Simulation summary

Crystal; Symmetry; Functional; Largest long-lived d-shell local moment in the paramagnetic state [μB]; Largest unscreened (instantaneous) d-shell local moment [μB]; Quasiparticle mass enhancement factor m*/m_b
Ta2WTiC4; I-4m2; PBEsol+DMFT; 0.047; 1.518; 1.025